Simulation summary

MgZrPdAg in F4̄3m | EAM (force field) | polycrystalline P-wave velocity 4.681 km/s | speed of sound (shear waves, polycrystal) 2.006 km/s | Debye temperature derived from elastic moduli 253.9 K